First-principles data

Within PBEsol on HSE06 geometries, Si on Y's site next to a vacancy of O in cubic Y2O3 (Ia-3) (charge +2, spin 1/2, on the Y site with 6 O at a mean 2.28 Å, about C1 symmetry, nucleus: Y with 5 O at 2.19 to 2.46 Å, with the most spin) (remark: hardly checked against measurements for such a metal; the orbital term is left out, and may be large; the isotropic part lacks core polarization) is found to have an isotropic ⁸⁹Y hyperfine coupling a of -84.5 MHz and an axial ⁸⁹Y hyperfine coupling b (A∥ = a + 2b) of -5.47 MHz.